Calculated properties

gas-phase ion-pair formation e⁻ + BF3(NHMe2) → BF2(NHMe2)⁺ + F⁻ + e⁻ by ωB97M-V//ωB97X-D3(BJ) (remark: not checked against measurements) => thermochemical threshold energy at 0 K 8.92 eV